Task: estimate the DD-PBE0 on HSE06 geometries result for Liᵢ–Y_{Hf} in monoclinic hafnium oxide (charge -1, spin 1/2, about C1 symmetry, nucleus: Hf with 7 O at 2.04 to 2.26 Å, 3.64 Å from the atom with the most spin) (remark: hardly checked against measurements for such a metal; this charge is never the stable one; the orbital term is left out, and may be large; the isotropic part lacks core polarization).
Answer: isotropic component of the ¹⁷⁷Hf hyperfine tensor 12.8 MHz and axial part (A∥ − A_iso)/2 of the ¹⁷⁷Hf hyperfine tensor -0.39 MHz

Q: What does B2GP-PLYP-D3(BJ)//ωB97X-D3(BJ) give for the gas-phase dissociation AlMe2(iPr-amd) → AlMe(iPr-amd) + CH3 (iPr-amd: N,N'-diisopropylacetamidinato) (remark: not checked against measurements)?
A: The bond dissociation energy at 0 K is 3.62 eV.

Task: estimate the LAK on r2SCAN geometries result for an In atom (bonded to 6 O; 2.81 Å from the defect) at an O vacancy holding two H (charge +2; as one H on metal and a hydroxyl; the missing O was bonded to 1 In and 2 Zn; nearest metals Zn at 1.7 Å, In at 2.1 Å, Zn at 2.5 Å, In at 3.4 Å and In at 3.5 Å) in amorphous In-Zn-O with In:Zn = 2:1 (remark: such values missed their lab check, which had only other elements; a learned potential made the glass).
Answer: ¹¹⁵In quadrupolar coupling constant C_Q 166 MHz

Task: estimate the r2SCAN+rVV10 result for WF₆ on unpassivated RuO₂(110) (non-dissociative adsorption, θ = 0.85 nm⁻²) (remark: partly dissociated, with a bond stretched by over 18%; the slab's magnetism is unchecked; the slab's magnetism is probably much exaggerated).
Answer: d_min(F_ads-Ru_surf) 2.00 Å, d_min(W_ads-O_surf) 1.95 Å and largest W-F bond length change upon adsorption 0.363 Å

Q: What does harmonic transition-state theory on RPBE//rev-vdW-DF2 give for the decomposition of chemisorbed or physisorbed HCHO to surface-bound CH₂ and O on Co/Si-terminated CoSi₂(110)?
A: The lg(k_fwd/s⁻¹) at 200 °C is 5.6, the lg(k_fwd/s⁻¹) at 300 °C is 6.9, the lg(k_fwd/s⁻¹) at 400 °C is 7.8, the log10 of the reverse reaction rate per site in s⁻¹ at unit coverages and 300 °C is -4.3 and the log10 of the reactive sticking coefficient at 300 °C is -0.1.

Q: What does r²SCAN give for ZnO (zinc oxide) (P6₃mc) (B4 structure, uniaxial strain ε_zz with z ⊥ (10-10), ε_xx = ε_yy = 0)?
A: The longitudinal stiffness coefficient in the linear elastic regime is 212 GPa.

Task: estimate the r2SCAN+rVV10 result for a 4-layer stack of GaSe in AbbA CaaC BccB CbbC stacking (sites lettered from the bottom, anions in capitals) (remark: not checked against measurements).
Answer: valence band maximum with respect to the top-side vacuum level, at 0.07 of the Γ→K distance -5.480 eV, contribution of layer 1 from the bottom to the valence band maximum 16 %, contribution of layer 2 from the bottom to the valence band maximum 38 %, contribution of layer 3 from the bottom to the valence band maximum 34 %, contribution of layer 4 from the bottom to the valence band maximum 12 % and E_C(Γ) − E_vac,top -3.767 eV

Q: What does RPBE at r2SCAN's lattice give for Hᵢ–B_{In} in zinc-blende indium phosphide (F-43m) (charge +1, C3v symmetry, local vibrational mode: the 3rd highest of 10, a bend or wag of H across its bond to P, 2-fold degenerate)?
A: The harmonic vibrational frequency (64-site supercell, single k-point) is 565 cm^-1.